Calculated properties

Within r²SCAN+rVV10, the reaction [CH2S]H* + RuO4 → [CH2S]ORuO2(OH)* at a full inhibitor layer of methanethiol (bound by MeSH → CH3S* + ½ H2; 6.1 per nm²) on bare Cu(111) slab (surface cell area 1.48 nm²) (remark: not checked against measurements) is found to have an apparent activation energy relative to the separated reactants of 0.04 eV and a reaction energy to the adsorbed products, relative to the separated reactants of -1.58 eV.
Within transition-state theory on HSE06-D3(BJ)//r²SCAN+rVV10, the reaction SiH3CH3(g) → SiH2CH3* + H* (dissociative adsorption) at the two atoms of the upper terrace's last dimer (bare Si and bare Si) on otherwise H-terminated Si(001)-(2×1) with rebonded SB steps (4.73 nm² supercell) (remark: r2SCAN+rVV10 missed its lab check on barriers) is found to have a log10 of the rate constant in s⁻¹ from the adsorbed state at 800 °C of 11.2 and a log10 of the rate constant in s⁻¹ from the adsorbed state at 1000 °C of 11.3.
a freestanding Hf0.5Zr0.5O2 membrane with (001) faces and 6 cation layers, derived from the polar oIII polymorph (Pca2_1) (polar axis c, Hf and Zr in alternate planes, 1×2 cell, with 2 × (OH⁻ added on the positive face and H⁺ added on the negative face), doped with 1 Si for Hf per 53 Å² cell, dopants in the outermost cation layer at the polarization's positive face) was studied in PBEsol on r²SCAN+rVV10 geometries (remark: the same calculation in r2SCAN+rVV10 missed its lab check; the doped film is only metastable with the dopants in the middle), where its segregation energy, E(Si at this site) − E(Si at slab center) equals -1.221 eV per Si.
A Ge-for-P substitution in zinc blende AlP (dopant-favourable growth limit, (Δμ_Ge, Δμ_P) = (0, -1.49) eV with respect to the elements) was studied in r²SCAN with HSE06 band edges (remark: not checked against measurements), where its energy of formation for net charge +3 with the electron chemical potential at the VBM equals 1.48 eV, its energy of formation for net charge +1 with the electron chemical potential at the VBM equals 0.86 eV, its energy of formation for net charge 0 with the electron chemical potential at the VBM equals 1.27 eV, its energy of formation for net charge -1 with the electron chemical potential at the VBM equals 2.24 eV and its defect formation enthalpy with the Fermi energy at midgap equals 1.10 eV.
The etch step (*O)3Ti(OH) + HF(g) → (*O)3TiF + H2O(g) (HF replacing OH; Ti in place of the reacting Si atom) on (101) surface of α-cristobalite SiO2 with a single-silanol density of 4.9 nm⁻² (cell area 1.63 nm²) was studied in HSE06-D3(BJ)//r²SCAN+rVV10 with a CCSD(T) cluster correction (remark: r2SCAN+rVV10 missed its lab check on barriers; a higher saddle may lie on the way; the saddle covers only a later part of the step), where its E_a from the start of the path equals 0.13 eV, its E_TS (relative to separated reactants) equals -0.86 eV and its largest forward energy span between any two states of the reaction profile, including desorption equals 0.69 eV.
Within ωB97M-V//r²SCAN+rVV10, the reaction N-H* + Ru(tmm)(CO)3 → N-Ru(CO)3(tmm·H)* (Ru(tmm)(CO)3 = tricarbonyl(trimethylenemethane)ruthenium) at a full inhibitor layer of methanesulfonic acid (bound by MeSO3H + NH2* → CH3SO3* + NH3; 3.4 per nm²), less one molecule per cell, on amorphous Si3N4, surface groups: 4.3 NH2/nm² + 4.3 NH/nm² (surface cell area 1.16 nm²) (remark: not checked against measurements; its edge-sharing tetrahedra may be unusually reactive; one patch of a glass that a learned potential made; the slab has a lower form) is found to have an apparent activation energy relative to the separated reactants of 1.33 eV, an activation energy E_a referenced to the adsorbed state of 2.04 eV, a shift of the transition-state energy by the inhibitor, inhibited less uninhibited surface, each at its best site of 0.78 eV and a reaction energy to the adsorbed products, relative to the separated reactants of 0.52 eV.
the Ca + V system (two neutral atoms in free space) (lowest state found, positive when the dipole vector (− to +) points toward V) was studied in scalar-relativistic r²SCAN, where its dipole at 0.5 Å internuclear separation equals -1.26 D, its dipole at 0.6 Å internuclear separation equals 0.27 D, its dipole at 0.7 Å internuclear separation equals 1.68 D, its dipole at 0.8 Å internuclear separation equals 1.00 D, its dipole at 0.9 Å internuclear separation equals 0.84 D and its dipole at 1 Å internuclear separation equals 0.64 D.
An O atom (in C3H5O2; bonded to C; accepting 2 H bonds from O) of reacted EtCOOH (split into C3H5O2 (on Zr) and H (on O)) on (-111)-oriented monoclinic ZrO2 after surface hydroxylation (4.5 × 10¹⁴ OH/cm² in bridging sites) (coverage 0.75 × 10¹⁴ cm⁻²) was studied in r²SCAN on r²SCAN+rVV10 geometries (remark: other products may be lower), where its ground-state QTAIM charge of O equals -1.25 e, its Bader charge of O with the core hole (hole charge included) equals -0.72 e and its Bader electron gain ΔN of the adsorbate in response to core ionization (overestimates the transferred charge) equals 0.20.
IrSi thermal ALD (IrCl(CO)3 → SiH3N(CH3)2 pulse sequence) on IrSi(011) (Si-terminated, b < a < c) (doses: 10 Pa for 2 s then 100 Pa for 10 s, with 5 s purges) was studied in a mean-field microkinetic model on optB88-vdW//rev-vdW-DF2 (worse than guessing on published processes) (remark: this model missed its lab check; growth from the precursor alone may be false; the model has no sink for the precursor's carbon, so any that stays limits growth; some by-products' volatility is assumed; unlimited, CVD-like growth from an endless supply of gas, off the film's composition; the amount may depend on the film's assumed reach), where its net number of Ir atoms deposited per unit area per cycle at 400 °C equals 64 atoms/nm² and its net number of Si atoms deposited per unit area per cycle at 400 °C equals 110 atoms/nm².
Within LAK with a full core hole on r²SCAN geometries, the mean spectrum of 8 random O atoms in a-InGaZnO (In:Ga:Zn = 2:1:1) (melt-quench model no. 2, without defects, 1 eV smearing, energy calibration from the experimental ZnO peak position) (remark: such values missed their lab check; a learned potential made the glass) is found to have a photon energy at which the O K-edge absorption cross section first reaches 0.25 Mb of 531.73 eV, a centroid energy of the O K-edge absorption spectrum between 528 and 548 eV of 538.52 eV, an O K-edge XANES peak energy (peak 1 of 2) of 533.8 eV and an absorption peak position E_peak at the O K edge (peak 2 of 2) of 537.5 eV.
Within rev-vdW-DF2, the nitrogen atom adsorbed on the (111) surface of rhodium (most favorable site, 1.8 N atoms nm⁻²) (remark: this method missed its lab check on pure metals) is found to have a N chemisorption energy (gas ref. NH3 − 3/2 H2, exothermic negative) of 0.33 eV.
Within HSE06, a Ga-for-Hf substitution in ordered Hf0.5Zr0.5O2 [Pc] (polar orthorhombic phase, Hf and Zr in alternate (001) planes, charge +1, spin 1, about C1 symmetry, nucleus: O with 1 Hf at 2.02 Å, 1 Zr at 2.12 Å and 1 O at 2.26 Å, 2.86 Å from the atom with the most spin) (remark: a lower, rearranged state exists) is found to have a ¹⁷O Fermi contact term of -22.0 MHz, an anisotropic part b of the ¹⁷O hyperfine interaction (A∥ = a_iso + 2b) of -47.0 MHz, an e²qQ/h for ¹⁷O of -10.2 MHz, a quadrupolar asymmetry parameter η_Q of 0.30, an atomic spin population (Voronoi partitioning) of 0.593 electrons and a PAW-sphere s spin population of the atom of 0.010 electrons.
Co–ligand bond breaking in Co(CH3N(CH3)CH2CHN(CH3)CH3)Cl2* to produce CoCl2* + CH3N(CH3)CH2CHN(CH3)CH3* on the Al/Co-terminated CoAl(110) slab was studied in harmonic transition-state theory on r²SCAN+rVV10//rev-vdW-DF2 (remark: the same calculation in rev-vdW-DF2 missed its lab check on barriers; the energy of spin polarization is rev-vdW-DF2's; the barrier may be far too high, as the path may not begin at the reactant's lowest pose; the slab's lower magnetic state isn't used), where its base-10 logarithm of the forward reaction rate constant in s⁻¹ at 200 °C equals 2.2, its base-10 logarithm of the forward reaction rate constant in s⁻¹ at 300 °C equals 3.9, its base-10 logarithm of the forward reaction rate constant in s⁻¹ at 400 °C equals 5.2 and its log10 of the reverse rate constant in s⁻¹ at 300 °C, per site at unit coverages equals 2.5.
Within ωB97M-V//ωB97X-D3(BJ), gaseous GeCl4(NHMe2) (name: tetrachloro(dimethylamine)germanium) is found to have a Cl 3p AO contribution to the ionized MO (vertical ionization) of 99 % and an RMS radius of the orbital vacated by vertical ionization of 1.9 Å.
Within B2GP-PLYP-D3(BJ)//ωB97X-D3(BJ), H⁻ formation from gaseous TeHI by electron-induced ion-pair dissociation, leaving TeI⁺ (remark: not checked against measurements) is found to have a thermochemical onset at 0 K of 10.25 eV.
Within optB88-vdW//r²SCAN+rVV10, the reaction SiMe3(NMe2) → SiMe3* + NMe2* (SiMe3(NMe2) = (dimethylamino)trimethylsilane) on bare Co(0001) slab (surface cell area 0.84 nm²) (remark: not checked against measurements) is found to have a reaction energy to the adsorbed products, relative to the separated reactants of -1.02 eV.
interstitial N at the coincidence interface of Pnma NiSi(010) with Ta-terminated WC-type TaN(0001) (most stable interstitial site, one solute atom per 1.42 nm², matched at 5:19 surface cells, rotated by 7.4°, TaN strained by 3.5% and -3%) was studied in r2SCAN (remark: not checked against measurements; an idealized interface, with no sites tried inside the TaN), where its interstitial segregation energy with respect to bulk NiSi (negative if segregation is exothermic) equals -2.75 eV.
Within DD-r²SCAN, the Si-Cu pair (Si(Hf)–Cu(i)) in monoclinic HfO2 (lowest formation energy configuration for each q) (remark: the supercell may bias an open shell's anisotropy; not checked against measurements) is found to have a lowest principal value of the elastic dipole tensor for q = +2, E_F = E_VBM (positive = expansive) of -15.0 eV, an intermediate principal value of the elastic dipole tensor (positive = expansive) for charge state +2, Fermi level at the VBM of 2.7 eV and a largest eigenvalue of the defect force-dipole tensor at charge +2, with the Fermi level at the valence band edge (positive when the defect expands the lattice) of 9.0 eV.
Within RPBE on rescaled rev-vdW-DF2 geometries, the Si-terminated (112) slab of tetragonal WSi2 with Ag substituted at one Si site 2.5 Å below the surface (remark: the same calculation in rev-vdW-DF2 missed its lab check on pure metals) is found to have a formation energy of substitutional Ag on the Si site (referenced to the elemental solids) of 2.88 eV and a segregation energy relative to the equivalent site 4.4 Å below the surface (negative if this site is favored) of -0.12 eV.
An O atom (bonded to 1 In, 1 Ga and 2 Zn; 3.70 Å from the defect) at interstitial H (charge -1; as H on metal; nearest metals Zn at 1.7 Å, In at 1.9 Å, Zn at 2.4 Å, In at 3.1 Å and Ga at 3.5 Å) in a-InGaZnO4 was studied in LAK on r²SCAN geometries (remark: such values missed their lab check; a learned potential made the glass; usually not the lowest form at this charge), where its oxygen-17 quadrupolar coupling C_Q equals -1.25 MHz.
The Ge recoil in ordered Si0.5Ge0.5 [F-43m] (struck atom bonded to 4 Si, 144 atoms per cell, 0 K, momentum transfer along [0.17 -1 0.01], 48° off the direction to a bonded atom, Si lying 4.3 Å downrange at a lateral offset of 1.6 Å) was studied in r²SCAN molecular dynamics, where its max. PKA displacement (E_PKA = 6.91 eV) equals 1.66 Å, its max. PKA displacement (E_PKA = 8.29 eV) equals 2.05 Å, its max. PKA displacement (E_PKA = 9.95 eV) equals 2.68 Å, its max. PKA displacement (E_PKA = 11.9 eV) equals 3.19 Å, its max. PKA displacement (E_PKA = 14.3 eV) equals 3.55 Å and its max. PKA displacement (E_PKA = 17.2 eV) equals 3.79 Å.
Within ωB97M-V/SMD//B3LYP-D4, NH3-facilitated water attack on cluster-modeled SiGe (SiH2(GeH3)-GeH3) with Si-Ge bond rupture in an aqueous medium (3 more waters included explicitly, 1 mol dm⁻³ etchant, proceeds directly with no adduct) (remark: this method missed its lab check; the change with temperature is unreliable; ωB97M-V's barriers for Ge and SiGe are far above those from measured etch rates) is found to have a ΔG‡ at 80 °C (maximum rise in G from the reactants or any prior minimum) of 87.0 kJ mol⁻¹ and a lg(k/s⁻¹) per bond from Eyring theory at 80 °C and c(etchant) = 1 mol/L of 0.0.
the aqueous cleavage of the Si-O bond of SiF3-OGe(OH)3 (a cluster model of SiGe's oxide) by OH⁻ (3 further explicit waters, etchant at 1 mol/L, associative path) was studied in ωB97M-V/SMD//B3LYP-D4 (remark: this method missed its lab check), where its G(INT3, adduct) − G(separated reactants) at 25 °C equals -45.4 kJ mol⁻¹ and its Gibbs energy ΔG of the post-reactive complex relative to the reactants at infinite separation (25 °C) equals -79.4 kJ mol⁻¹.
Within PBEsol + Boltzmann transport with a constant mean free path, OsO2 [P42/mnm] (r2SCAN structure) (remark: the same calculation in r2SCAN missed its lab check; a component's sign depends on the scattering that is assumed) is found to have an ordinary R_H (B ∥ a, B → 0, 295 K) of 3.01 ×10⁻¹⁰ m³/C, a low-field ordinary Hall coeff. (295 K, B ∥ c, n-type negative) of 2.42 ×10⁻¹⁰ m³/C and an ordinary Hall coefficient R_0 in the weak-field limit at 295 K, averaged over directions (negative for electron-like carriers) of 2.81 ×10⁻¹⁰ m³/C.
the self-trapped-hole peroxide state (q = +2) in a-In-Ga-Zn-O with In:Ga:Zn = 3:1:1 (residing within a few Å of an O atom with states at the top of the valence band, original first shell: Ga at 1.83 Å, Zn at 2.03 Å, In at 2.10 Å) was studied in HSE06 (remark: a learned potential made the glass; not checked against measurements, and a related check on crystals missed; a single hole may be bound too weakly; one site in one model), where its correlation energy U equals -0.15 eV.
Within RPBE, a Si vacancy in HfSi [Pnma] (remark: the same calculation in r2SCAN missed its lab check on diffusion in compounds) is found to have an a-axis diffusion barrier of 3.26 eV, an E_a for diffusion ∥ a, including the formation energy, stoichiometric material at 300 °C of 5.26 eV, a migration barrier along b of 0.84 eV, a b-axis diffusion activation energy, E_f + E_m, stoichiometric crystal at 300 °C of 2.84 eV, a migration energy E_m (∥ c) of 3.26 eV and a c-axis diffusion activation energy Q, E_f + E_m, stoichiometric composition at 300 °C of 5.26 eV.
An Al atom (bonded to 3 Br, and to 3 O of the surface) of intact adsorbed AlBr3 on hydroxylated α-Al2O3(0001), with 15.3 bridging OH per nm² (coverage 0.73 per nm²) was studied in r²SCAN ΔSCF on r²SCAN+rVV10 geometries (remark: not checked against measurements), where its ΔBE(Al 2p3/2) vs. gas-phase AlBr3 (reference Al bonded to 3 Br) equals -3.49 eV, its initial-state contribution to the Al 2p3/2 core-level shift relative to Al bonded to 3 Br in gas-phase AlBr3 equals -2.57 eV and its Al 2p3/2 BE shift due to final-state effects, referenced to Al with 3 bonded Br neighbors in AlBr3 vapor equals -0.92 eV.
A N interstitial in InAs was studied in HSE06 (remark: a lower state may be missing; this method missed its lab check), where its maximum stable charge state equals 1 e and its q_min (lowest stable charge state) equals 0.00 e.
the Sn + Re system (two neutral atoms in free space) (lowest electronic state found, interaction energy divided by the bare nuclear Coulomb repulsion) was studied in scalar-relativistic r²SCAN (remark: not checked against measurements), where its φ(r = 0.9 Å) equals 0.00758 and its φ(r = 1 Å) equals 0.00532.
the cleavage of the Ga–As bond by aqueous OH⁻ in the Ga(OH)2(H2O)-AsH2 cluster model of GaAs (reactants plus 3 explicit H2O, etchant conc. 1 M, hydrolysis route) was studied in ωB97M-V/SMD//B3LYP-D4 (remark: this method missed its lab check; includes the metal's uptake of water; the metal may hold too few waters), where its reactant-complex free energy at 25 °C, referenced to the free reactants equals -46.2 kJ mol⁻¹, its G_rel of the first TS (Ga-O forming, Ga-As breaking) at 25 °C, referenced to the free reactants equals 36.5 kJ mol⁻¹, its Gibbs energy of the intermediate relative to the separated reactants (with the bond broken and no new group other than water on the metal, 25 °C) equals 24.4 kJ/mol, its Gibbs free energy of the second transition state (H transfer) relative to the separated reactants at 25 °C equals 25.5 kJ mol⁻¹ and its Gibbs energy ΔG of the post-reactive complex relative to the reactants at infinite separation (25 °C) equals -50.5 kJ mol⁻¹.
Within r²SCAN+rVV10, S adatom on free-standing monolayer 2H-MoSe2 is found to have a favoured charge state q for E_F in the middle of the gap of 0.00 e.
Li migration by the vacancy mechanism in RuAl [Pm-3m] (on Al's site, paired with a vacancy of Al) was studied in optB86b-vdW on r²SCAN geometries (remark: not checked against measurements; a structure wasn't relaxed in its final electronic state; the vacancy wasn't relaxed in its final electronic state), where its binding energy of the solute–vacancy pair (positive values mean binding) equals 0.26 eV.